First-principles data

Crystal & Symmetry & System & Method & Remark & Result \\
\hline
niobium triselenide & P-1, No. 2 & fixed NbS3 cell & r²SCAN+D3(BJ) & doubtful & density of states within about 0.4 eV of the Fermi energy 0.246 states/eV per atom \\
ordered Ge2.5Si2.5C2 & R3m, No. 160 & - & PBEsol & - & density of states within about 0.4 eV of the Fermi energy 0.211 states/eV per atom \\
Ge10Sn3SiC2 & Cm, No. 8 & - & PBEsol & - & density of states within about 0.4 eV of the Fermi energy 0.186 states/eV per atom \\
Nb6MoPd & Fmmm, No. 69 & - & vdW-DF3-opt2 & - & density of states within about 0.4 eV of the Fermi energy 0.885 states/eV per atom \\
Al8N2P4SbAs & Amm2, No. 38 & - & r2SCAN & - & density of states within about 0.4 eV of the Fermi energy 0.040 states/eV per atom \\
Co6NiPd & Pm, No. 6 & ordered, space group Pm, 56% unlike pairs & PBEsol & - & density of states within about 0.4 eV of the Fermi energy 0.990 states/eV per atom; spin polarization near the Fermi level -60.01 %; largest local magnetic moment (spin contribution) 1.744 Bohr magnetons; relative energy vs. Pmm2 ordering -1.157 meV atom⁻¹ \\
CoNiCu3 & Fmm2, No. 42 & I4mm-ordered & r2SCAN & - & density of states within about 0.4 eV of the Fermi energy 0.608 states/eV per atom; spin polarization near the Fermi level -51.58 %; largest local magnetic moment (spin contribution) 1.962 Bohr magnetons \\
MnCo15 & Pm-3m, No. 221 & - & vdW-DF2 & - & density of states within about 0.4 eV of the Fermi energy 1.551 states/eV per atom; spin polarization near the Fermi level -75.53 %; largest local magnetic moment (spin contribution) 3.049 Bohr magnetons \\
Hf4Zr4Mo3WIr4 & P-43m, No. 215 & (001)-plane biaxial strain: -1.5% & r²SCAN-L & - & density of states within about 0.4 eV of the Fermi energy 0.775 states/eV per atom \\
Sn3SSe3Te2 & P3m1, No. 156 & ordered, space group P3m1, 25% unlike pairs & mTASK & - & density of states within about 0.4 eV of the Fermi energy 0.159 states/eV per atom \\
Ba4Hf3RuO12 & P4/mmm, No. 123 & - & PBEsol & - & density of states within about 0.4 eV of the Fermi energy 0.190 states/eV per atom; spin polarization near the Fermi level -4.38 %; largest local magnetic moment (spin contribution) 0.950 Bohr magnetons \\
Fe2AgS4 & Fd-3m & - & PBEsol+SOC & not the ground state & density of states within about 0.4 eV of the Fermi energy 0.977 states/eV per atom; largest local magnetic moment (spin contribution) 1.313 Bohr magnetons; largest single-atom μ_orb (magnitude) 0.085 Bohr magnetons \\
La2Rh2SiGeN2 & Imma & at 7.5 GPa & r2SCAN & - & density of states within about 0.4 eV of the Fermi energy 0.338 states/eV per atom \\
Sr3Zn6Sn3PbGe2 & Fmm2, No. 42 & - & PBEsol & - & density of states within about 0.4 eV of the Fermi energy 0.291 states/eV per atom \\
NpSi2 & C2/c & - & HSE06 & - & density of states within about 0.4 eV of the Fermi energy 0.492 states/eV per atom \\
C20H16Br4InS8Se8 & P-1, No. 2 & - & rev-vdW-DF2 & - & density of states within about 0.4 eV of the Fermi energy 0.069 states/eV per atom \\
B2Sb4N3P3 & P3m1, No. 156 & - & rVV10 & - & density of states within about 0.4 eV of the Fermi energy 0.319 states/eV per atom \\
Sc3Ag3VSe8 & R-3m & - & LDA & - & density of states within about 0.4 eV of the Fermi energy 0.368 states/eV per atom; spin polarization near the Fermi level 63.93 %; largest local magnetic moment (spin contribution) 1.219 Bohr magnetons \\
Ag4Al3GaTe8 & Cm, No. 8 & uniaxially strained by -4.5% along [001], zero transverse strain & r2SCAN & - & density of states within about 0.4 eV of the Fermi energy 0.069 states/eV per atom; E_strain 14.53 meV atom⁻¹; longitudinal stress in uniaxial tension (+) or compression (−) -3.388 GPa \\
Ag3Rh3Ir6Al4 & Cm, No. 8 & P = 2 GPa & HSE06 & - & density of states within about 0.4 eV of the Fermi energy 0.575 states/eV per atom \\
MnPd5 & Amm2, No. 38 & +0.75% strain applied along the [100] axis & HSE06 & - & density of states within about 0.4 eV of the Fermi energy 0.736 states/eV per atom; spin polarization near the Fermi level -19.74 % \\
copper germanium sulphide & Cm, No. 8 & - & HSE12 & - & density of states within about 0.4 eV of the Fermi energy 0.108 states/eV per atom \\
GeSnC & Imma, No. 74 & - & optB86b-vdW & doubtful: the cells may differ in a second way, such as a distortion that only some of them made, so their differences needn't come from the stated change & density of states within about 0.4 eV of the Fermi energy 0.265 states/eV per atom \\
AgAu7CuSn2 & Cm, No. 8 & -0.75% strain applied along the [100] axis & HSEsol & - & density of states within about 0.4 eV of the Fermi energy 0.270 states/eV per atom \\
Pt2Cu4Al9 & P-3m1, No. 164 & fixed Ni2Cu4Al9 cell & PBEsol & - & density of states within about 0.4 eV of the Fermi energy 0.236 states/eV per atom \\
Li2MgY3S6 & C2/m, No. 12 & shear strain of +1.5% between the [001] and [010] directions & HSEsol & - & density of states within about 0.4 eV of the Fermi energy 0.205 states/eV per atom \\
Ni9AuSn2 & P4/mmm & on the lattice of Ni9InSn2 & PBEsol & - & density of states within about 0.4 eV of the Fermi energy 1.248 states/eV per atom; spin polarization near the Fermi level -21.61 %; largest local magnetic moment (spin contribution) 0.343 Bohr magnetons \\
TaRh & Pmma, No. 51 & - & optB86b-vdW & - & density of states within about 0.4 eV of the Fermi energy 0.826 states/eV per atom \\
MgAg2TeSe4 & Imma, No. 74 & ordered, space group Imma, 46% unlike pairs & r2SCAN & - & density of states within about 0.4 eV of the Fermi energy 0.281 states/eV per atom \\
Co6Sn5Al & Cmmm & +3.6% biaxial strain in the (010) plane & r2SCAN & - & density of states within about 0.4 eV of the Fermi energy 0.255 states/eV per atom; spin polarization near the Fermi level 18.23 %; largest local magnetic moment (spin contribution) 1.051 Bohr magnetons; E_strain 16.65 meV atom⁻¹; average in-plane normal stress (+ tensile, − compressive) 4.671 GPa \\
Sc3CoAg2 & Cmmm & - & PBEsol & - & density of states within about 0.4 eV of the Fermi energy 0.783 states/eV per atom \\
Ir2Pb & Pnma, No. 62 & - & HSE06 & - & density of states within about 0.4 eV of the Fermi energy 0.374 states/eV per atom \\